Simulation summary

Task: estimate the rev-vdW-DF2 with HSE06 band edges result for a substitutional Cl impurity at the F site in tetragonal F2Mg (with the pure elements as reservoirs) (remark: not checked against measurements).
Answer: ΔHf (EF = E_VBM + Eg/2) 3.86 eV and most stable charge state with the Fermi level at midgap 0.00 e

Task: estimate the HSE06 result for substitutional Pd in diamond (C) (with the pure elements as reservoirs) (remark: a hybrid suits this metal reservoir poorly; not checked against measurements).
Answer: ΔHf (EF = E_VBM + Eg/2) 12.04 eV, most stable charge state with the Fermi level at midgap 0.00 e, formation energy at the VBM for charge state +2 8.77 eV, formation energy at the VBM for charge state +1 9.77 eV, formation energy at the VBM for charge state 0 12.04 eV and formation energy at the VBM for charge state -1 15.42 eV

Q: What does rev-vdW-DF2 with HSE06 band edges give for interstitial Si in 3R-MoS2 (space group R3m) (with the pure elements as reservoirs) (remark: a lower state may be missing; not checked against measurements)?
A: The ΔHf (EF = E_VBM + Eg/2) is 2.83 eV and the most stable charge state with the Fermi level at midgap is 2 e.

Task: estimate the HSE06 result for a substitutional Se impurity at the Te site in 2H-MoTe2 (space group P6_3/mmc) (with the pure elements as reservoirs) (remark: not checked against measurements).
Answer: ΔHf (EF = E_VBM + Eg/2) -0.53 eV, most stable charge state with the Fermi level at midgap 0.00 e and formation energy at the VBM for charge state 0 -0.53 eV

Task: estimate the r2SCAN with HSE06 band edges result for Ni at an interstitial site in zinc-blende AlAs (space group F-43m) (with the pure elements as reservoirs) (remark: a lower state may be missing; not checked against measurements).
Answer: ΔHf (EF = E_VBM + Eg/2) 1.32 eV and most stable charge state with the Fermi level at midgap 0.00 e

Q: What does HSE06 give for a substitutional Sb impurity at the Pb site in tetragonal O3PbTi (space group P4mm) (with the pure elements as reservoirs) (remark: not checked against measurements)?
A: The ΔHf (EF = E_VBM + Eg/2) is 0.05 eV, the most stable charge state with the Fermi level at midgap is 1 e and the formation energy at the VBM for charge state +1 is -1.52 eV.

Task: estimate the HSE06 result for a substitutional K impurity at the Ga site in GaInO4Zn (space group R3m) (with the pure elements as reservoirs) (remark: not checked against measurements).
Answer: ΔHf (EF = E_VBM + Eg/2) 6.78 eV, most stable charge state with the Fermi level at midgap -2 e, formation energy at the VBM for charge state 0 8.02 eV, formation energy at the VBM for charge state -1 8.31 eV and formation energy at the VBM for charge state -2 9.82 eV

Task: estimate the HSE06 result for interstitial Mg in ZnTe (space group F-43m) (with the pure elements as reservoirs) (remark: a lower state may be missing; not checked against measurements).
Answer: ΔHf (EF = E_VBM + Eg/2) 1.31 eV, most stable charge state with the Fermi level at midgap 2 e and formation energy at the VBM for charge state +2 -1.02 eV

Q: What does r2SCAN+rVV10 with HSE06 band edges give for a substitutional Pt impurity at the B site in h-BN (space group P6_3/mmc) (with the pure elements as reservoirs) (remark: not converged with the cell's size; not checked against measurements)?
A: The ΔHf (EF = E_VBM + Eg/2) is 9.13 eV and the most stable charge state with the Fermi level at midgap is 0.00 e.

Task: estimate the HSE06 result for a substitutional Se impurity at the O site in alpha-quartz O2Si (with the pure elements as reservoirs) (remark: not checked against measurements).
Answer: ΔHf (EF = E_VBM + Eg/2) 5.04 eV, most stable charge state with the Fermi level at midgap 0.00 e, formation energy at the VBM for charge state +2 2.77 eV, formation energy at the VBM for charge state +1 2.92 eV, formation energy at the VBM for charge state 0 5.04 eV and formation energy at the VBM for charge state -2 20.36 eV

Q: What does r2SCAN with HSE06 band edges give for interstitial Ru in zinc-blende BP (space group F-43m) (with the pure elements as reservoirs) (remark: a lower state may be missing; not checked against measurements)?
A: The ΔHf (EF = E_VBM + Eg/2) is 5.54 eV and the most stable charge state with the Fermi level at midgap is 0.00 e.

Q: What does rev-vdW-DF2 with HSE06 band edges give for B on Cd's site in wurtzite CdSe (space group P63mc) (with the pure elements as reservoirs) (remark: not checked against measurements)?
A: The ΔHf (EF = E_VBM + Eg/2) is 1.65 eV and the most stable charge state with the Fermi level at midgap is 1 e.

Q: What does rev-vdW-DF2 with HSE06 band edges give for Gd on Ge's site in α-GeTe (space group R3m) (with the pure elements as reservoirs) (remark: the guest's 4f shell is frozen; not checked against measurements)?
A: The ΔHf (EF = E_VBM + Eg/2) is -2.34 eV and the most stable charge state with the Fermi level at midgap is 1 e.

Q: What does rev-vdW-DF2 with HSE06 band edges give for Li at an interstitial site in α-N4Si3 (space group P31c) (with the pure elements as reservoirs) (remark: a lower state may be missing; not checked against measurements)?
A: The ΔHf (EF = E_VBM + Eg/2) is -0.53 eV and the most stable charge state with the Fermi level at midgap is 1 e.

Q: What does HSE06 give for Ga on Zr's site in monoclinic ZrO2 (space group P21/c) (with the pure elements as reservoirs) (remark: a hybrid suits this metal reservoir poorly; not checked against measurements)?
A: The ΔHf (EF = E_VBM + Eg/2) is 6.46 eV, the most stable charge state with the Fermi level at midgap is -1 e, the formation energy at the VBM for charge state +1 is 6.63 eV and the formation energy at the VBM for charge state -1 is 9.10 eV.

Task: estimate the r2SCAN with HSE06 band edges result for interstitial Si in ceria (CeO2) (space group Fm-3m) (with the pure elements as reservoirs) (remark: a lower state may be missing; an unsure finite-size correction; not checked against measurements).
Answer: ΔHf (EF = E_VBM + Eg/2) -2.61 eV and most stable charge state with the Fermi level at midgap 4 e

Q: What does HSE06 give for substitutional Y in diamond-cubic Ge (space group Fd-3m) (with the pure elements as reservoirs) (remark: an unsure finite-size correction; a hybrid suits this metal reservoir poorly; not checked against measurements)?
A: The ΔHf (EF = E_VBM + Eg/2) is 1.31 eV, the most stable charge state with the Fermi level at midgap is -1 e and the formation energy at the VBM for charge state -1 is 1.69 eV.

Q: What does rev-vdW-DF2 with HSE06 band edges give for Y on Li's site in ferroelectric LiNbO3 (space group R3c) (with the pure elements as reservoirs) (remark: not checked against measurements)?
A: The ΔHf (EF = E_VBM + Eg/2) is -4.47 eV and the most stable charge state with the Fermi level at midgap is 2 e.

Q: What does rev-vdW-DF2 with HSE06 band edges give for a substitutional As impurity at the Al site in AlSb (space group F-43m) (with the pure elements as reservoirs) (remark: not checked against measurements)?
A: The ΔHf (EF = E_VBM + Eg/2) is 1.53 eV and the most stable charge state with the Fermi level at midgap is 0.00 e.

Q: What does rev-vdW-DF2 with HSE06 band edges give for As on In's site in zinc-blende InSb (space group F-43m) (with the pure elements as reservoirs) (remark: an unsure finite-size correction; a lower state may be missing; not checked against measurements)?
A: The ΔHf (EF = E_VBM + Eg/2) is 1.12 eV and the most stable charge state with the Fermi level at midgap is 1 e.

Q: What does rev-vdW-DF2 with HSE06 band edges give for C at an interstitial site in zircon-type HfO4Si (with the pure elements as reservoirs) (remark: a lower state may be missing; not checked against measurements)?
A: The ΔHf (EF = E_VBM + Eg/2) is 6.91 eV and the most stable charge state with the Fermi level at midgap is 0.00 e.

Q: What does r2SCAN+rVV10 with HSE06 band edges give for a substitutional Si impurity at the Se site in monoclinic As2Se3 (on the 4e site with 2 As neighbours at a mean 2.43 Å, with the pure elements as reservoirs) (remark: not checked against measurements)?
A: The ΔHf (EF = E_VBM + Eg/2) is 2.01 eV and the most stable charge state with the Fermi level at midgap is 0.00 e.

Task: estimate the rev-vdW-DF2 with HSE06 band edges result for a substitutional Bi impurity at the W site in 2H-Se2W (with the pure elements as reservoirs) (remark: a lower state may be missing; not checked against measurements).
Answer: ΔHf (EF = E_VBM + Eg/2) 4.50 eV and most stable charge state with the Fermi level at midgap -1 e

Q: What does r2SCAN with HSE06 band edges give for Rh on Ga's site in β-Ga2O3 (space group C2/m) (on the 4i site with 6 O neighbours at a mean 2.00 Å, with the pure elements as reservoirs) (remark: not checked against measurements)?
A: The ΔHf (EF = E_VBM + Eg/2) is 3.06 eV and the most stable charge state with the Fermi level at midgap is 0.00 e.